Simulation summary

## β-Si3N4 [P63/m], interstitial Au, charge 0, spin 1/2, about C3h symmetry, nucleus: N with 3 Si at 1.73 to 1.74 Å, 5.42 Å from the atom with the most spin, mean of 6 alike
HSE06 results
principal component of A(¹⁴N) with the smallest absolute value: 0.73 MHz
¹⁴N principal hyperfine coupling constant (middle by magnitude): 0.75 MHz
largest-magnitude principal value of the ¹⁴N hyperfine tensor: 1.12 MHz
core polarisation term of the ¹⁴N isotropic HFCC: -0.07 MHz

## wurtzite aluminum nitride [P6_3mc, No. 186], boron-vacancy pair (B(Al)–v(Al)), charge 0, spin 3/2, about C1 symmetry, nucleus: N with 3 Al at 1.86 to 1.88 Å, 3.51 Å from the atom with the most spin
HSE06 results
principal component of A(¹⁴N) with the smallest absolute value: -0.51 MHz
¹⁴N principal hyperfine coupling constant (middle by magnitude): -0.56 MHz
largest-magnitude principal value of the ¹⁴N hyperfine tensor: 32.3 MHz
core polarisation term of the ¹⁴N isotropic HFCC: -10.9 MHz

## wurtzite GaN [P63mc], Ge on Ga's site next to a vacancy of Ga, charge -1, spin 1/2, about Cs symmetry, nucleus: N with 4 Ga at 1.94 to 1.97 Å, 2.97 Å from the atom with the most spin
HSE06 results
principal component of A(¹⁴N) with the smallest absolute value: 2.68 MHz
¹⁴N principal hyperfine coupling constant (middle by magnitude): 2.72 MHz
largest-magnitude principal value of the ¹⁴N hyperfine tensor: 9.19 MHz
core polarisation term of the ¹⁴N isotropic HFCC: -2.03 MHz

## alpha-alumina, nitrogen interstitial (N(i)), charge +1, spin 1, about C1 symmetry, nucleus: N with 1 O at 1.26 Å and 2 Al at 1.90 to 2.15 Å, part of the defect and with the most spin
HSE06 results
remark: a lower, rearranged state exists; the ground state is unsure
principal component of A(¹⁴N) with the smallest absolute value: -15.9 MHz
¹⁴N principal hyperfine coupling constant (middle by magnitude): 27.3 MHz
largest-magnitude principal value of the ¹⁴N hyperfine tensor: 47.3 MHz
core polarisation term of the ¹⁴N isotropic HFCC: -33.7 MHz

## 4H-silicon carbide, fluorine-nitrogen pair (F(C)–N(i)), 4H polytype, charge +1, spin 1/2, on the hexagonal site of C, about Cs symmetry, nucleus: N with 3 Si at 1.78 to 1.86 Å and 1 F at 1.96 Å, part of the defect and with the most spin
HSE06 results
remark: a lower, rearranged state exists
principal component of A(¹⁴N) with the smallest absolute value: -2.05 MHz
¹⁴N principal hyperfine coupling constant (middle by magnitude): -2.26 MHz
largest-magnitude principal value of the ¹⁴N hyperfine tensor: 111 MHz
core polarisation term of the ¹⁴N isotropic HFCC: -38.4 MHz

## h-BN [P63/mmc], O on N's site, at the measured lattice, charge 0, spin 1/2, about Cs symmetry, nucleus: N with 3 B at 1.44 to 1.45 Å, 3.7 Å from the atom with the most spin
HSE06 results
principal component of A(¹⁴N) with the smallest absolute value: 0.42 MHz
¹⁴N principal hyperfine coupling constant (middle by magnitude): 0.43 MHz
largest-magnitude principal value of the ¹⁴N hyperfine tensor: 0.70 MHz
core polarisation term of the ¹⁴N isotropic HFCC: -0.02 MHz

## germanium-I, substitutional nitrogen impurity (N(Ge)), at the measured lattice, charge 0, spin 1/2, about C3v symmetry, nucleus: N with 4 Ge at 2.10 to 2.13 Å, part of the defect, 2.12 Å from the atom with the most spin
HSE06 results
remark: probably depends on the cell's size; sensitive to the k-mesh
principal component of A(¹⁴N) with the smallest absolute value: 193 MHz
¹⁴N principal hyperfine coupling constant (middle by magnitude): 193 MHz
largest-magnitude principal value of the ¹⁴N hyperfine tensor: 195 MHz
core polarisation term of the ¹⁴N isotropic HFCC: 5.72 MHz

## rutile GeO2 [P42/mnm], N on O's site next to interstitial H, charge +1, spin 1/2, about Cs symmetry, nucleus: N with 3 Ge at 1.90 to 1.95 Å, part of the defect and with the most spin
HSE06 results
principal component of A(¹⁴N) with the smallest absolute value: -7.28 MHz
¹⁴N principal hyperfine coupling constant (middle by magnitude): -7.67 MHz
largest-magnitude principal value of the ¹⁴N hyperfine tensor: 120 MHz
core polarisation term of the ¹⁴N isotropic HFCC: -43.4 MHz

## monoclinic IGZO (InGaZnO4) [P2/m, No. 10], lithium-nitrogen pair (Li(Zn)–N(O)), Ga and Zn ordered in rows, charge -1, spin 1/2, on the O site with 2 Ga and 2 Zn at a mean 2.03 Å, about Cs symmetry, nucleus: N with 2 Ga at 1.90 Å and 1 Zn at 1.96 Å, part of the defect and with the most spin
HSE06 results
principal component of A(¹⁴N) with the smallest absolute value: -7.35 MHz
¹⁴N principal hyperfine coupling constant (middle by magnitude): -7.36 MHz
largest-magnitude principal value of the ¹⁴N hyperfine tensor: 115 MHz
core polarisation term of the ¹⁴N isotropic HFCC: -41.4 MHz

## orthorhombic disilicon dinitride oxide (Si2N2O) [Cmc2_1, No. 36], boron on the silicon site (B(Si)), charge +1, spin 1, about C1 symmetry, nucleus: N with 1 B at 1.63 Å and 2 Si at 1.82 Å, with the most spin
HSE06 results
principal component of A(¹⁴N) with the smallest absolute value: -2.79 MHz
¹⁴N principal hyperfine coupling constant (middle by magnitude): -3.45 MHz
largest-magnitude principal value of the ¹⁴N hyperfine tensor: 54.9 MHz
core polarisation term of the ¹⁴N isotropic HFCC: -19.5 MHz

## baddeleyite-type hafnium oxide, nitrogen-nitrogen pair (N(O)–N(O)), charge +3, spin 1/2, on the O site with 3 Hf at a mean 2.08 Å and the O site with 3 Hf at a mean 2.08 Å, about C1 symmetry, nucleus: N with 1 N at 1.18 Å and 3 Hf at 2.33 to 2.84 Å, part of the defect and with the most spin, mean of 2 alike
HSE06 results
principal component of A(¹⁴N) with the smallest absolute value: -15.2 MHz
¹⁴N principal hyperfine coupling constant (middle by magnitude): -15.9 MHz
largest-magnitude principal value of the ¹⁴N hyperfine tensor: 50.3 MHz
core polarisation term of the ¹⁴N isotropic HFCC: -20.9 MHz